Computed values

wurtzite GaN (P63mc), F on N's site next to Fe on Ga's site, charge +1, spin 2, about Cs symmetry, nucleus: Ga with 4 N at 1.94 to 1.96 Å, 2.88 Å from the atom with the most spin, mean of 2 alike; r2SCAN on HSE06 geometries; C$_{Q}$(⁶⁹Ga): 3.19 MHz; net spin within the atom's Voronoi cell: 0.001 electrons